Simulation summary

wurtzite AlN, pair made of substitutional Y on the Al site and substitutional Hf on the Al site (Y_Al–Hf_Al), charge q = -1, electron spin 1, symmetry ≈ Cs by r2SCAN on HSE06 geometries -> summed spin population Σρ(Al) 0.44 electrons, summed spin population Σρ(Hf) 0.64 electrons, summed spin population Σρ(N) 0.57 electrons, summed spin population Σρ(Y) 0.35 electrons
alpha-Al2O3 [R-3c, No. 167], pair made of a native O interstitial and substitutional Ga on the Al site (O_i–Ga_Al), spin-1/2 center with charge -1 and roughly C1 symmetry by PBEsol on HSE06 geometries (remark: this charge is never the stable one) -> summed spin population Σρ(Al) -0.01 electrons, summed spin population Σρ(Ga) 0.01 electrons, summed spin population Σρ(O) 1.00 electrons